Computed values

DFT-r2SCAN run on KMgCuC4 [P4222, tetragonal] finished: net spin moment = 0.00 μB per atom
DFT-r2SCAN run on La2InSn2 [Pbam, orthorhombic] finished: net spin moment = 0.00 μB per atom
r²SCAN+rVV10 run on KInSe2 [I4/mcm] finished: net spin moment = 0.00 μB per atom
DFT-r2SCAN run on ZrFe4Ru [F-43m, cubic] finished: net spin moment = 1.88 μB per atom
r²SCAN+rVV10 run on KTaSiS5 [P-1, triclinic] finished: net spin moment = 0.00 μB per atom
r²SCAN+U+rVV10 run on Ag2FeI4 [I-42m, tetragonal] finished: net spin moment = 0.00 μB per atom
DFT-r2SCAN run on spinel Y2MgS4 [Fd-3m, cubic] finished: net spin moment = 0.00 μB per atom
DFT-r2SCAN run on KOsO3 [P63/mmc, hexagonal] finished: net spin moment = 0.00 μB per atom
DFT-PBE run on NiScTaO5 [Cmc21, orthorhombic] finished: net spin moment = 0.00 μB per atom
DFT-r2SCAN run on LiCoF4 [P21/c, monoclinic] finished: net spin moment = 0.00 μB per atom
DFT-PBE run on rock-salt HfC finished: net spin moment = 0.00 μB per atom
DFT-PBE run on Cs5GdS4 [I222, orthorhombic] finished: net spin moment = 0.70 μB per atom
DFT-PBE run on CsCuHfS3 [Cmcm, orthorhombic] finished: net spin moment = 0.00 μB per atom
DFT-r2SCAN run on NaFeF4 [P21/c] finished: net spin moment = 0.00 μB per atom
r²SCAN+U run on CsNaFe2O4 [R-3, rhombohedral] finished: net spin moment = 0.00 μB per atom
r²SCAN+U run on melilite-type Ba2FeGe2O7 finished: net spin moment = 0.00 μB per atom
DFT-PBE run on Sr3Ca5Ni [P3m1, trigonal] finished: net spin moment = 0.00 μB per atom
DFT-r2SCAN run on Sc4Zr3S12 [P2/m, monoclinic] finished: net spin moment = 0.00 μB per atom
DFT-PBE run on Cs2TlMnF6 [Fm-3m, cubic] finished: net spin moment = 0.40 μB per atom
DFT-r2SCAN run on WRuB [Cmcm, orthorhombic] finished: net spin moment = 0.00 μB per atom
r²SCAN+U run on MgNiTc2O6 [R32, rhombohedral] finished: net spin moment = 0.00 μB per atom
DFT-r2SCAN run on Zr3IrC [Cmcm, orthorhombic] finished: net spin moment = 0.00 μB per atom
r²SCAN+rVV10 run on TlFe3Te3 [P63/m, hexagonal] finished: net spin moment = 1.01 μB per atom
DFT-HSE06 run on CsScS2 [C2/c] finished: net spin moment = 0.00 μB per atom